Calculated properties

At the DFT (LDA) level, Ti5Sn3 (space group P6_3/mcm) shows a heat of formation of -0.42 eV atom⁻¹.
According to DFT (r2SCAN), a Ne_i center in YGe64 (space group P-43m) has a single-atom neon binding energy in the host of -1.50 eV, an effective volume of one added neon atom of 12.2 Å^3 and a ΔM_tot of the cell on adding one Ne atom of 0.00 μ_B.
According to DFT (LDA), ScB4 (space group P4/mbm) has a volume of 9.0 Å^3/atom.
According to BEEF-vdW, on RPBE's structures, a (130) slab of ZrIrCu (space group Cmcm) has a ΔE_ads of H* (DFT, BEEF-vdW) of -0.46 eV.